Simulation summary

YCoZn4 (F-43m, #216) | WC | formation energy: -0.21 eV per atom
VGe2 (Fddd) | LDA (remark: doubtful: it includes the strain energy of another functional's geometry) | formation energy: -0.19 eV per atom